HfZrS4 in C2/m, no. 12, free-standing 2D crystal, thickness 1 layer | optB88-vdW | E_vac − E_CBM: 5.47 eV
Mg2SSe in P3m1, (11-20) surface, 4.1 Å film | PBE+D3(BJ) | E_vac − E_CBM: 3.21 eV